Experiment gives unstrained SrWO4 (tetragonal, I41/a) a density of 6.372 g/cm³ (X-ray). When SrWO4 (space group #13) (uniaxial strain ε = -1.5% along [001]) is calculated with GGA-PBEsol, the lattice constant a is 5.433 Å, the lattice constant b is 5.841 Å, the lattice constant c is 5.250 Å, the density is 6.711 g/cm³, the mean distance to the nearest neighbour is 1.943 Å and the shortest distance from O to its first shell of neighbours is 1.793 Å.